Calculations on InGaNSb (space group Pmc2₁) (under uniaxial strain of +1% in the [001] direction) with MS2 yield a density of states within about 0.2 eV of the Fermi level of 0.115 states/eV per atom.
With GGA-PBE, we obtain for a sheet of SbVTe4 (-1.5% uniaxial strain in its plane, at right angles to a shortest lattice vector) a density of states within about 0.2 eV of the Fermi level of 0.527 states/eV per atom, a spin polarisation near the Fermi level of 31.00 %, a largest spin moment on one atom of 1.352 μB and a uniaxial stress, positive in tension of -0.735 N/m.
Calculations on CoNiSi₄ (space group P4/mmm) with r2SCAN+rVV10 yield a density of states within about 0.2 eV of the Fermi level of 0.166 states/eV per atom.
Calculations on Mo₂Ta₂CN₃ (space group P3m1) with GGA-PBE yield a density of states within about 0.2 eV of the Fermi level of 0.312 states/eV per atom.